DFT results

According to ωB97X-D3(BJ), the gas-phase ligand exchange MoO2(acac)2 + SiH3N(CH3)2 → MoO2(N(CH3)2)(acac) + SiH3OC(CH3)(CHC(CH3)(O)) (acac: acetylacetonate) has an interatomic distance R(Mo-N) of the newly created bond in the first product of 1.92 Å, a Mayer's bond order for the new molybdenum-nitrogen bond in the first-listed product of 1.09 and a Hirshfeld charge of Mo in the first product of 0.91 e.

According to ωB97X-D3(BJ), the transition state of the gas-phase ligand exchange Mo(N(CH3)2)4 + Si2H6 → MoH(N(CH3)2)3 + CH3N(CH3)SiH2SiH3 (step 1 of the 2-step triplet mechanism) has an interatomic distance R(Mo-N) for the bond cleaved during the reaction of 2.04 Å, a bond order (Mayer) of the Mo–N bond broken on going from reactants to products of 0.62, an interatomic distance R(Si-H) for the bond cleaved during the reaction of 1.52 Å, a bond order (Mayer) of the Si–H bond broken on going from reactants to products of 0.70, a Mo–H distance (bond formed in the reaction) of 2.04 Å and a MBO of the Mo–H bond that forms in the reaction of 0.20.

According to ωB97X-V, an intermediate of the gas-phase reaction Mo(N(CH3)2)4 + cyclo[OSiH2OSiH2] → Mo(OSiH2OSiH2N(CH3)2)(N(CH3)2)3 (singlet, with both the old and the new bonds; second reactant: a molecular model of a siloxane ring of two Si; surface modeled: silica) has an interatomic distance R(Mo-N) for the bond cleaved during the reaction of 2.13 Å, a bond order (Mayer) of the Mo–N bond broken on going from reactants to products of 0.57, an interatomic distance R(Si-O) for the bond cleaved during the reaction of 1.76 Å, a bond order (Mayer) of the Si–O bond broken on going from reactants to products of 0.79, a Mo–O distance (bond formed in the reaction) of 2.34 Å and a MBO of the Mo–O bond that forms in the reaction of 0.22.